We ran r2SCAN on HSE06 geometries on a pair made of S at the O position and W at the Hf position (S_O–W_Hf) in monoclinic HfO2 (charge +1, spin 1/2, on the O site with 4 Hf at a mean 2.20 Å, about C1 symmetry, nucleus: Hf with 6 O at 2.00 to 2.36 Å and 1 S at 2.48 Å, 3.77 Å from the atom with the most spin) (remark: hardly checked against measurements for such a metal; the isotropic part lacks core polarization) and found that its isotropic ¹⁷⁷Hf hyperfine coupling a is 17.2 MHz and its axial ¹⁷⁷Hf hyperfine coupling b (A∥ = a + 2b) is 0.91 MHz.